Calculated properties

* gas-phase protolysis MoCp2Cl2 + HI → MoCpCl2I + CpH: transition-state theory with Eckart tunneling on ωB97M-V//ωB97X-D3(BJ) (remark: this method missed its lab check on rates; needs a change of spin, so may be far slower) decadic logarithm of the limiting high-pressure reaction probability per collision for the S = 1 pathway at 100 °C -25.2, decadic logarithm of the limiting high-pressure reaction probability per collision for the S = 1 pathway at 200 °C -20.7, decadic logarithm of the limiting high-pressure reaction probability per collision for the S = 1 pathway at 300 °C -17.8, decadic logarithm of the limiting high-pressure reaction probability per collision for the S = 1 pathway at 400 °C -15.7
* amorphous InGaZnO_x (In/Ga/Zn molar ratio 3/2/1), In atom (with a share of the trapped electrons; neighbours O at 2.18, 2.19 and 2.36 Å; nearest metal Zn at 3.01 Å; 2.35 Å from the defect) at an O vacancy holding one H (charge -1; as H on metal; the missing O was bonded to 4 In; nearest metals In at 1.9 Å, In at 2.1 Å, In at 2.4 Å, In at 2.9 Å and Ga at 3.5 Å): HSE06 ΔSCF on r²SCAN geometries (remark: not checked against measurements; a learned potential made the glass; it may ionize in a larger cell; metals trap two of the electrons, and in HSE06 such forms are almost never as stable as charge +1; without the cell's charged background, about 0.2 eV higher per unit of positive charge) ΔBE(In 3d) relative to the In mean in the defect-free film -1.13 eV
* Br* on Si-terminated Mo3Si(110) with O preadsorbed at a coverage of 11.8 nm⁻², cell cross-section 1.35 nm^2: RPBE//rev-vdW-DF2 (remark: the same calculation in rev-vdW-DF2 missed its lab check on clean surfaces; the surface itself rearranges; the layer has a lower arrangement that the search missed) adsorption energy, with more negative values meaning stronger binding -2.27 eV
* amorphous oxide of In and Zn in the atomic ratio 1:2, O atom (bonded to 2 In and 1 Zn; 3.64 Å from the defect) at an O vacancy holding one H (charge +1; as H on metal; the missing O was bonded to 1 In and 3 Zn; nearest metals Zn at 1.9 Å, Zn at 2.0 Å, In at 2.3 Å, Zn at 2.6 Å and Zn at 3.4 Å): r²SCAN (remark: not checked against measurements; a learned potential made the glass; without the cell's charged background, about 0.2 eV higher per unit of positive charge; with the core hole its sign may differ) initial-state ΔBE(O 1s) vs. the O mean in the defect-free film -0.49 eV, defect-induced initial-state shift in the O 1s binding energy of the same atom 0.14 eV
* reaction 3 Cu(P(CH3)3)Cp(g) + 3/2 [Al(CH3)2Cl]2(g) → Cu3Al(s) + Al(CH3)2Cp(g) + AlCl3(g) + 2 CpH(g) + 3 P(CH3)3(g) + 2 C2H4(g) + H2(g): RPBE//rev-vdW-DF2 (remark: this method missed its lab check, putting depositions too far uphill) reaction energy without zero-point or thermal corrections 2.07 eV, Gibbs free energy of reaction at 200 °C and 1 bar partial pressure of each gas -1.67 eV, Gibbs free energy of reaction at 300 °C and 1 bar partial pressure of each gas -2.35 eV, Gibbs free energy of reaction at 400 °C and 1 bar partial pressure of each gas -3.02 eV
* hydroxyl-terminated alpha-Al2O3(0001) with 5.1 terminal and 5.1 bridging OH groups per square nanometer, surface O atom (bonded to 3 Al; accepting an H bond from O; 2.4 Å below the adsorbate-free surface's top heavy atom) beside reacted SiMe3Cl (split into C3H9Si (on O) and Cl (on Al)), coverage = 0.73/nm2: r²SCAN on r²SCAN+rVV10 geometries (remark: other products may be lower) initial-state Bader charge of O (no core hole) -1.63 e, q_Bader(O) with the core hole (hole charge included) -0.93 e
* amorphous InGaZnO_x (In/Ga/Zn molar ratio 2/1/2), In atom (neighbours O at 2.03, 2.13, 2.19 and 2.22 Å; H at 1.84 Å; nearest metal Zn at 3.12 Å; 1.84 Å from the defect) at an O vacancy holding one H (charge 0; as H on metal; the missing O was bonded to 2 In and 1 Zn; nearest metals Zn at 1.8 Å, In at 2.2 Å, In at 2.3 Å, Zn at 2.9 Å and Ga at 3.5 Å): LAK on r²SCAN geometries (remark: not checked against measurements; a learned potential made the glass; it may ionize in a larger cell; the isotropic part lacks core polarization; this form is never the stable one in HSE06) isotropic hyperfine interaction with the indium-115 nucleus 729 MHz, weakest principal hyperfine coupling to the indium-115 nucleus 705 MHz, intermediate-magnitude principal value of the ¹¹⁵In hyperfine tensor 706 MHz, ¹¹⁵In HFCC (largest-magnitude principal component) 775 MHz
* Si2H6 adsorbed on Cl-precovered (9.5 nm⁻²) Si-terminated NiSi2(111), cell cross-section 1.15 nm^2: rev-vdW-DF2 (remark: the surface itself rearranges) largest Si-H bond length inside the adsorbate 1.50 Å, d(Si–Si) in the adsorbate 2.34 Å
* abstraction reaction WOF4 + GeH3 → WOF3 + GeH3F in the gas phase: r²SCAN-D4//ωB97X-D3(BJ) (remark: the same calculation in ωB97M-V missed its lab check on transition metals' reaction enthalpies; strong spin-orbit coupling is left out) ΔH_rxn at 298 K 34.7 kJ mol⁻¹
* glassy ZrF4, reaction Zr* + 4 F* + 3 SiH4(g) → Zr vacancy + ZrH3F(g) + 3 SiH3F(g) at a top Zr atom (originally bonded to 6 F), 1.39 nm^2 surface supercell: ωB97M-V//r²SCAN+rVV10 (remark: r2SCAN+rVV10 missed its lab check on which materials etch; one site of one small amorphous model) energy of the overall reaction per atom removed 6.38 eV
* reaction Ru(Me-amd)2(CO)2(g) + 5 O2(g) → Ru(s) + 6 CO2(g) + 4 HCN(g) + 7 H2(g), Me-amd: N,N'-dimethylacetamidinate: r²SCAN+rVV10//rev-vdW-DF2 (remark: this method missed its lab check, putting depositions too far uphill) reaction energy without zero-point or thermal corrections -11.47 eV, Gibbs free energy of reaction at 200 °C and 1 bar partial pressure of each gas -19.79 eV, Gibbs free energy of reaction at 300 °C and 1 bar partial pressure of each gas -21.19 eV, Gibbs free energy of reaction at 400 °C and 1 bar partial pressure of each gas -22.61 eV
* amorphous oxide of Ga and Zn in the atomic ratio 1:1, O atom (bonded to 2 Ga and 1 Zn; 3.57 Å from the defect) at interstitial H (charge -1; as a hydroxyl; nearest metals Zn at 2.2 Å, Zn at 2.3 Å, Ga at 2.4 Å, Ga at 2.5 Å and Zn at 2.6 Å): r²SCAN (remark: not checked against measurements; a learned potential made the glass; metals trap two of the electrons; includes a lasting rearrangement of the glass; without the cell's charged background, about 0.2 eV higher per unit of positive charge; with the core hole its sign may differ) initial-state ΔBE(O 1s) vs. the O mean in the defect-free film -0.07 eV, defect-induced initial-state shift in the O 1s binding energy of the same atom -0.10 eV
* sinoite (Si2ON2), Si-site C: r²SCAN (remark: this charge state isn't settled) Q_Bader(C), q = -4 -0.74 e
* bare Ir(111), N atom (bonded to 2 C and Hf; one of 2 alike) of intact adsorbed Hf(NEtMe)4, coverage 0.63 per nm²: r²SCAN ΔSCF on r²SCAN+rVV10 geometries (remark: not checked against measurements) core-level N 1s binding-energy shift (relative to N bonded to 2 C and Hf in gaseous Hf(NEtMe)4, after adding the adsorbate-free surface's work function) 0.03 eV, initial-state part of the N 1s shift (relative to N bonded to 2 C and Hf in gaseous Hf(NEtMe)4, after adding the adsorbate-free surface's work function) 1.71 eV, final-state (screening) part of the N 1s shift (relative to N bonded to 2 C and Hf in gaseous Hf(NEtMe)4, after adding the adsorbate-free surface's work function) -1.68 eV
* amorphous In-Ga-Zn oxide (In:Ga:Zn = 1:4:1), O atom (bonded to 1 In and 2 Ga; 3.22 Å from the defect) at interstitial H (charge +1; as a hydroxyl; nearest metals Ga at 2.4 Å, Zn at 2.5 Å, In at 2.6 Å, In at 2.8 Å and Zn at 3.4 Å): r²SCAN (remark: such values missed their lab check; a learned potential made the glass) ¹⁷O NMR quadrupolar coupling parameter C_Q 6.49 MHz, asymmetry η_Q of the quadrupole coupling tensor 0.13
* the reaction H2* → 2 H* on Si-terminated TaSi2(10-12) precovered with 11.8 Si per nm², 1.53 nm² cell: r²SCAN+rVV10//rev-vdW-DF2 (remark: the same calculation in rev-vdW-DF2 missed its lab check on clean surfaces' barriers; the clean surface's value is doubtful; it binds differently on the clean surface) change in apparent activation energy relative to the clean surface, both measured from the gas phase -0.03 eV
* Al4Sb3As [P-43m], S on Sb's site, an ordered alloy: r²SCAN+rVV10 with HSE06 band edges (remark: this method missed its lab check) most positive thermodynamically stable charge state 1 e, lower end of the stable charge-state range 0.00 e
* bare monoclinic WO3(001), ligand transfer O* + CCl4 → O-CCl3* + Cl*, which hands Cl to a top W atom (originally bonded to 5 O), 1.08 nm² cell: r²SCAN+rVV10 (remark: not checked against measurements) energy of adsorption before the reaction step (negative if bound) -0.57 eV, product energy with respect to the separated reactants -0.90 eV, energy change of reaction from isolated reactants to product, best site found -1.08 eV
* α-quartz SiO2, pair made of Si-site Zr and a H interstitial defect, total magnetic moment 1 μB for q = 0 and 0 μB for q = -1, metastable configuration at q = 0: DD-r²SCAN (remark: one charge is never the lowest (negative U); such values missed their lab check) E_rel (q = 0, from the q = -1 geometry) 2.34 eV, E_rel (q = -1, from the q = 0 geometry) 3.24 eV
* amorphous oxide of Ga and Zn in the atomic ratio 5:1, O atom (bonded to 3 Ga; 3.56 Å from the defect) at an O vacancy (charge +2; the missing O was bonded to 3 Ga; nearest metals Ga at 1.8 Å, Ga at 1.9 Å, Ga at 2.6 Å, Ga at 3.2 Å and Ga at 3.3 Å): r²SCAN (remark: such values missed their lab check; a learned potential made the glass; includes a lasting rearrangement of the glass) ¹⁷O NMR quadrupolar coupling parameter C_Q 5.76 MHz, asymmetry η_Q of the quadrupole coupling tensor 0.23
* the gas-phase oxidative addition Mo(CO)5 + HBr → MoHBr(CO)5: transition-state theory with Eckart tunneling on CCSD(T)//ωB97X-D3(BJ) (remark: the same calculation in ωB97M-V missed its lab check on rates; part of the path wasn't followed, so the barrier may be higher; overstated, as the saddle lies below the reactants; may be far slower at low pressure; its basis overbinds saddles with such heavy atoms, so the barrier is probably too low) log10(k_∞/cm³ molecule⁻¹ s⁻¹) at 100 °C -9.5, log10(k_∞/cm³ molecule⁻¹ s⁻¹) at 200 °C -9.5, log10(k_∞/cm³ molecule⁻¹ s⁻¹) at 300 °C -9.6, log10(k_∞/cm³ molecule⁻¹ s⁻¹) at 400 °C -9.8
* amorphous InGaZnO_x (In/Ga/Zn molar ratio 2/3/1), O atom (bonded to 3 In and 1 Zn; 3.81 Å from the defect) at an O vacancy holding one H (charge +1; as H on metal; the missing O was bonded to 3 In and 1 Ga; nearest metals In at 2.3 Å, In at 2.4 Å, Ga at 2.4 Å, In at 2.5 Å and Ga at 2.8 Å): r²SCAN (remark: not checked against measurements; a learned potential made the glass; without the cell's charged background, about 0.2 eV higher per unit of positive charge; with the core hole its sign may differ) initial-state ΔBE(O 1s) vs. the O mean in the defect-free film -0.02 eV, defect-induced initial-state shift in the O 1s binding energy of the same atom -0.03 eV
* Ti2N [P42/mnm], diffusion of interstitial vanadium: r²SCAN μ(V) in the lowest-energy state 0 μ_B, relaxation volume in the lowest-energy state 10.5 Å3, minimum V-Ti distance in the ground state 1.95 Å, minimum V-N distance in the ground state 2.18 Å
* MgZnO2 (Pmc21) with Sb replacing 6.25% of the Mg atoms, i.e. 1.3×10²¹ Sb atoms per cm³, ordered alloy, charge-neutral dopants repeated periodically, cell at the pristine-host r2SCAN lattice, dopant site symmetry m (Cs), spin-orbit omitted: r²SCAN (remark: the same calculation in HSE06 missed its lab check; another form is close in energy, and other methods may prefer it) a-axis optical mass m*_opt (undoped host, rigid bands, same electron concentration) 0.496 m0, conductivity effective mass along b for the undoped host with rigid bands filled to the same electron concentration 0.516 m0, c-axis optical effective mass of the undoped host at the same electron density in the rigid-band approximation 0.505 m0
* the reaction IrCl(CO)3* → Ir(CO)3* + Cl* on Si-terminated IrSi(011) (axes b < a < c) precovered with 7.6 CH3 per nm², 1.57 nm² cell: rev-vdW-DF2 (remark: the saddle has no imaginary mode on a rigid slab; the surface itself rearranges; the layer rearranges into a higher form than its reference, and a lower one may exist) breaking Ir-Cl bond distance at the TS 3.11 Å, net adsorbate charge at the transition state from Bader analysis -1.60 e, ZPE correction to E_a,fwd 0.01 eV
* amorphous In-Zn oxide (In:Zn = 5:1), O atom (bonded to 4 In; 3.46 Å from the defect) at an O vacancy (charge 0; the missing O was bonded to 4 In; nearest metals In at 1.9 Å, In at 1.9 Å, In at 2.3 Å, In at 2.4 Å and In at 3.8 Å): r²SCAN (remark: such values missed their lab check; a learned potential made the glass; it may ionize in a larger cell) ¹⁷O NMR quadrupolar coupling parameter C_Q 2.80 MHz, asymmetry η_Q of the quadrupole coupling tensor 0.16
* rutile SnO2, Sn-site Ru, charge 0, spin 1, about D2h symmetry, nucleus: Sn with 6 O at 2.05 to 2.10 Å, 3.7 Å from the atom with the most spin, mean of 4 alike: PBEsol on HSE06 geometries (remark: the isotropic part lacks core polarization) isotropic ¹¹⁹Sn hyperfine coupling constant A_iso -19.2 MHz, ¹¹⁹Sn dipolar hyperfine coupling T (A∥ = a_iso + 2T) -2.24 MHz
* the gas-phase protolysis HfF4 + H2O2 → Hf(OOH)F3 + HF: collision-limit rate theory on ωB97M-V//ωB97X-D3(BJ) (remark: this method missed its lab check on rates; no saddle was found, and the real rate may be far lower) upper bound on log₁₀(k_∞/k_coll) at 100 °C -4.1, upper bound on log₁₀(k_∞/k_coll) at 200 °C -3.3, upper bound on log₁₀(k_∞/k_coll) at 300 °C -2.7, upper bound on log₁₀(k_∞/k_coll) at 400 °C -2.3
* gas-phase ligand exchange TiCpCl3 + Zn(C2H5)2 → Ti(C2H5)CpCl2 + Zn(C2H5)Cl: ωB97M-V on a saddle from the learned potential OrbMol-v2 (remark: not checked against measurements; DFT didn't confirm this saddle) singlet transition-state energy without ZPE relative to the free reactants 25.7 kJ mol⁻¹
* wurtzite AlN, pair made of Al-site Hf and N-site O, charge +1, spin 1/2, about C1 symmetry, nucleus: Al with 4 N at 1.88 to 1.90 Å, 5.32 Å from the atom with the most spin: PBEsol on HSE06 geometries ²⁷Al quadrupolar coupling constant 1.70 MHz, atomic spin population (Voronoi partitioning) 0.011 electrons
* reaction SiCl4* → SiCl3* + Cl* on Si-terminated tetragonal WSi2(112) precovered with 9.6 CO per nm², cell cross-section 1.24 nm^2: harmonic transition-state theory on optB88-vdW//rev-vdW-DF2 (remark: the same calculation in rev-vdW-DF2 missed its lab check on clean surfaces' barriers; the surface itself rearranges; the layer rearranges into a lower form than its reference; the layer has a lower arrangement that the search missed; the barrier may be too high, as the path starts above the reactants' lowest state; counts from the reactant's rearranged layer; the top may be too high, as its layer is in a higher form than the reactant's; the search may have missed a lower arrangement of the layer; may include a further rebuilding of the surface; the layer is metastable; the barrier may be too low, as DFT didn't follow the whole path; may be too fast, as any rise to the separated fragments isn't counted) log10 k_fwd (s⁻¹) at 200 °C -4.4, log10 k_fwd (s⁻¹) at 300 °C -1.4, log10 k_fwd (s⁻¹) at 400 °C 0.8
* Ge(111) with a monolayer of H (one on each outermost Ge atom), etch step (*Ge)SiBr3 + HF(g) + H2O(g) → *GeH + H2O(g) + SiBr3F(g) (HF breaking the last Si-Ge back bond, with H2O as the proton's relay), supercell cross-section 1.25 nm²: r²SCAN+rVV10 (remark: not checked against measurements) total binding energy of the two coadsorbed reactants relative to the free molecules and surface (negative if bound) -0.84 eV, E_rxn (non-interacting products minus non-interacting reactants) -0.74 eV, energy change on forming the adsorbed products from the separated reactants -1.19 eV, E_des (both gaseous products together) 0.45 eV